{"formula": "tetragonal KBa2Ta3O10", "sg": "I4mm, No. 107", "xc": "r2SCAN", "mass density [g/cm3]": 7.04, "signed distance to the hull of all other phases (positive above) [meV/atom]": 34, "cohesive energy Ec [eV per atom]": 6.73}
{"formula": "Ti3NTe", "sg": "Cmcm", "xc": "r2SCAN", "bulk modulus K [GPa]": 132}